Relaxed structures from a DFT study of interstitial B at the coincidence interface of tetragonal MoSi2(110) with Ti(0001)

They can include metastable forms and reference structures, such as a clean host or a free molecule. Learned potentials proposed many of the starting structures, and made any amorphous part.

A slab (BMo24Si48Ti36, net moment 10 μB), relaxed in r2SCAN with the first 21 atoms held:
109
Lattice="9.0347 0 0 4.4959 7.8367 0 0 0 33.43" pbc="T T F"
Ti 10.516 4.363 13.016
Ti 2.945 1.771 13.257
Ti 9.066 1.794 13.306
Ti 4.446 4.381 13.315
Ti 7.566 4.384 13.306
Ti 8.995 6.923 13.257
Ti 12.007 6.926 13.315
Ti 5.987 1.74 13.469
Ti 5.987 6.973 13.479
Si 1.507 1.672 15.484
Si 3.769 3 15.485
Si 8.193 3.018 15.507
Si 3.794 5.703 15.51
Si 8.194 5.725 15.484
Si 10.472 7.026 15.485
Mo 10.506 4.357 15.568
Mo 3.746 0.442 15.699
Mo 8.253 0.444 15.681
Mo 5.991 4.351 15.681
Si 5.982 1.737 15.907
Si 6.004 6.983 15.912
Ti 2.998 0.009 6.518
Ti 6.01 0.015 6.55
Ti 4.502 2.623 6.546
Ti 7.509 2.622 6.514
Ti 12.029 5.239 6.51
Ti 9.025 0.012 6.551
Ti 10.519 2.612 6.561
Ti 5.997 5.237 6.554
Ti 9 5.242 6.557
Ti 3.013 1.719 8.69
Ti 6.022 1.764 8.713
Ti 8.966 1.75 8.699
Ti 7.483 4.321 8.697
Ti 4.481 4.362 8.691
Ti 10.539 4.379 8.665
Ti 6.002 6.985 8.718
Ti 8.982 7.006 8.693
Ti 12.01 6.965 8.689
Ti 10.52 2.593 10.976
Ti 8.983 5.246 10.978
Ti 3.027 5.26 11.004
Ti 6.026 0.05 11.084
Ti 4.539 2.613 11.084
Ti 7.478 2.605 11.107
Ti 6.003 5.293 11.097
Ti 4.536 7.821 11.097
Ti 7.439 7.815 11.08
Si 9.394 3.713 17.79
Si 11.621 5.002 17.788
Si 4.844 1.079 17.945
Si 9.386 1.1 17.862
Mo 2.607 2.403 17.87
Mo 7.148 2.413 17.926
Si 4.857 3.709 17.861
Si 7.122 5.008 17.861
Mo 4.834 6.305 17.924
Mo 9.376 6.316 17.868
Si 7.142 7.642 17.947
Si 11.63 7.619 17.859
Si 1.491 1.763 20.129
Si 3.721 3.054 20.135
Mo 10.507 4.361 20.141
Si 3.722 5.662 20.139
Si 8.263 5.666 20.124
Si 10.496 6.961 20.115
Mo 3.746 0.442 20.169
Mo 8.261 0.441 20.156
Si 6.013 1.757 20.166
Si 8.253 3.054 20.151
Mo 5.988 4.36 20.154
Si 5.967 6.964 20.156
Si 4.861 1.089 22.44
Si 9.373 1.103 22.405
Mo 2.609 2.404 22.416
Mo 7.127 2.402 22.42
Si 4.875 3.717 22.43
Si 9.4 3.705 22.401
Si 7.103 4.999 22.386
Si 11.628 5.007 22.403
Mo 4.855 6.32 22.406
Mo 9.372 6.32 22.401
Si 7.126 7.64 22.398
Si 11.633 7.631 22.407
Si 8.365 5.578 24.558
Si 5.863 7.065 24.561
Mo 3.72 0.431 24.676
Mo 8.246 0.441 24.661
Si 1.497 1.777 24.724
Si 6.003 1.775 24.699
Si 3.732 3.033 24.695
Si 8.238 3.031 24.726
Mo 6.015 4.375 24.674
Mo 10.523 4.366 24.662
Si 3.741 5.666 24.704
Si 10.488 6.977 24.702
B 7.115 6.321 25.959
Mo 4.954 6.306 26.815
Mo 9.277 6.337 26.814
Mo 7.134 2.342 26.854
Mo 2.601 2.466 26.852
Si 4.863 3.711 26.949
Si 4.872 1.096 26.952
Si 9.356 1.074 26.979
Si 9.413 3.732 26.979
Si 11.585 5.033 26.976
Si 11.68 7.61 26.974
Si 2.696 0.009 27.377
Si 7.038 4.799 27.378
